DFT results

We ran r²SCAN+rVV10 on a free-standing (011) film of 8 cation layers cut from monoclinic (P21/c) HfO2 (with 3 H2O taken up on each face per 37 Å² cell) (remark: not checked against measurements) and found that its mean bond length of OH bound to 3 cations (at the surface) is 2.28 Å, its mean Bader charge of OH bound to 3 cations (at the surface) is -0.70 e, its mean bond length of H2O bound to 1 cation (at the surface) is 2.30 Å and its mean Bader charge of H2O bound to 1 cation (at the surface) is 0.00 e.

We ran r2SCAN meta-GGA on F on O's site next to interstitial H in alpha-quartz SiO2 [P3221] (charge 0, atom: Si with 1 H at 1.44 Å and 3 O at 1.60 to 1.63 Å, 1.4 Å from the defect) and found that its Bader charge of Si (ground state) is 3.10 e and its change in the Bader charge of Si (from the perfect crystal) is -0.13 e.